Computed values

r²SCAN gives a Zr₆Nb₃C₂N₇(011̄2) slab in R3̄m a vacuum work function of 3.14 eV.
r²SCAN predicts that a NbV₂S(131) slab in Cmcm has a vacuum work function of 3.92 eV.
r²SCAN gives a WFe(101̄1) slab in P6₃/mmc a vacuum work function of 4.19 eV.
r²SCAN predicts that a Fe₅Co₂(101̄7) slab in R3̄m has a vacuum work function of 4.92 eV.